Calculated properties

[MS0] Si5GeSn4 (No. 160), +0.5% (10-10) biaxial strain: calculated band gap E_g = 0.23 eV
[r2SCAN+D3(BJ)-ATM] YIn3AlN5 (No. 160): calculated band gap E_g = 0.72 eV
[r2SCAN meta-GGA] IrPtNi3Al5 (No. 99), +2.4% biaxial strain parallel to (001), zero out-of-plane strain: calculated band gap E_g = 0.00 eV
[DFT-LDA] wurtzite CdO, +2% axial strain in the [11-20] direction: calculated band gap E_g = 0.00 eV; vs lab value: unstrained CdO (Fm-3m): optical gap = 2.3 eV
[r2SCAN+D3(BJ)] C30H18 (No. 14), under 6 GPa: calculated band gap E_g = 2.16 eV
[HSE06 hybrid DFT] HfVS3Te (No. 156), +3% (0001) biaxial strain: calculated band gap E_g = 0.00 eV
[r2SCAN meta-GGA] Ni3Co (No. 194), -2.4% (0001) biaxial strain: calculated band gap E_g = 0.00 eV
[r2SCAN+D3(BJ)] C32H22Br2O2 (No. 2): calculated band gap E_g = 2.82 eV
[r2SCAN+SOC] UCo2In (Fm-3m) (remark: doubtful): calculated band gap E_g = 0.00 eV
[GGA-PBEsol] Ga3Al3N5P (No. 25), uniaxial strain ∥ [010]: -1.5%, transverse dimensions constant: calculated band gap E_g = 0.00 eV
[HSE12] La2YBiTe2 (Imm2), -1.2% uniaxial strain along [001]: calculated band gap E_g = 0.00 eV
[evGW@r2SCAN] Pb7SnTe8 (Fm-3m): calculated band gap E_g = 0.62 eV
[HSE06 hybrid DFT] MgSn4S5 (No. 87): calculated band gap E_g = 1.17 eV
[GGA-PBEsol] La2VNiO6 (No. 148), +1% biaxial strain parallel to (0001), zero out-of-plane strain (remark: not the ground state): calculated band gap E_g = 0.00 eV
[r2SCAN meta-GGA] Mg2SnCdSe4 (No. 12), -0.75% (010) biaxial strain: calculated band gap E_g = 0.58 eV
[HSE06+D3(BJ)] C30H20OTe (No. 2): calculated band gap E_g = 1.96 eV
[r2SCAN meta-GGA] 4BS (Pb5SO8), -2% (001) biaxial strain (remark: doubtful: the cell may not be fully relaxed): calculated band gap E_g = 2.89 eV
[GGA-PBEsol] CH3SnNO (No. 62): calculated band gap E_g = 4.62 eV
[r2SCAN meta-GGA] thiourea (CH4N2S) (No. 62), uniaxial strain ∥ [001]: +2.4%, transverse dimensions constant: calculated band gap E_g = 3.88 eV
[r2SCAN meta-GGA] η-AuSn4 (No. 68), +4.5% [100]/[010] shear strain: calculated band gap E_g = 0.00 eV
[TM] CaLaIrZn (No. 38): calculated band gap E_g = 0.00 eV
[optB88-vdW] C54 TiGe2 (No. 70), uniaxial strain ∥ [010]: +3%, transverse dimensions constant: calculated band gap E_g = 0.00 eV; vs lab value: unstrained TiGe2 (Fddd): band gap = 0 eV (metallic, no gap)
[WC] Zr3VSi4C8 (No. 1): calculated band gap E_g = 0.00 eV
[HSE06 hybrid DFT] Ba4Pt (No. 221), +1.5% biaxial strain parallel to (001), zero out-of-plane strain: calculated band gap E_g = 0.00 eV